When PdHf2O5 (P-1, triclinic) (spin polarisation off) is calculated with r2SCAN, the mass per unit volume is 9.41 g/cm³ and the cohesive energy of the solid is 6.72 eV atom⁻¹.
We ran r2SCAN on FeRu (P6_3/mmc, hexagonal) and found that its mass per unit volume is 10.04 g/cm³, its cohesive energy of the solid is 5.35 eV atom⁻¹ and its electronic density of states at the Fermi level N(E_F) is 0.782 per eV per atom.
When Sc3ZrN (P-3m1, trigonal) is calculated with r2SCAN, the mass per unit volume is 4.19 g/cm³, the formation energy with respect to competing phases is 26 meV per atom, the cohesive energy of the solid is 5.37 eV atom⁻¹ and the electronic density of states at the Fermi level N(E_F) is 0.55 per eV per atom.
When MnB2 (R-3m, rhombohedral) is calculated with r2SCAN, the mass per unit volume is 5.33 g/cm³, the formation energy with respect to competing phases is 80 meV per atom, the cohesive energy of the solid is 5.46 eV atom⁻¹ and the electronic density of states at the Fermi level N(E_F) is 0.30 per eV per atom. In experiments on MnB2 (P6/mmm), the density is 5.3 g/cm³.
When TiWO4 (P21) is calculated with r2SCAN, the mass per unit volume is 7.55 g/cm³, the formation energy with respect to competing phases is 98 meV per atom, the cohesive energy of the solid is 6.62 eV atom⁻¹ and the electronic density of states at the Fermi level N(E_F) is 0.06 per eV per atom.
When FeSe2 (P-3m1, trigonal) is calculated with r2SCAN+rVV10, the mass per unit volume is 6.07 g/cm³, the cohesive energy of the solid is 3.69 eV atom⁻¹ and the electronic density of states at the Fermi level N(E_F) is 0.629 per eV per atom. In experiments on FeSe2 (Pnnm), the density is 7.134 g/cm³ (300 K).
When In2MoO3 (Pm) is calculated with r2SCAN, the mass per unit volume is 6.26 g/cm³, the formation energy with respect to competing phases is 291 meV per atom, the cohesive energy of the solid is 4.44 eV atom⁻¹ and the electronic density of states at the Fermi level N(E_F) is 0.17 per eV per atom.
We ran r2SCAN on MgB2O4 (C2/c, monoclinic) and found that its mass per unit volume is 2.96 g/cm³, its formation energy with respect to competing phases is 142 meV per atom and its cohesive energy of the solid is 6.26 eV atom⁻¹.